Simulation summary

| Formula | Space group | Method | Remark | Incompressibility [GPa] |
|---|---|---|---|---|
| Fe₇Mn₂ | P3̄1m, trigonal | PET-OMat-S (machine-learned potential) | not the ground state | 15 |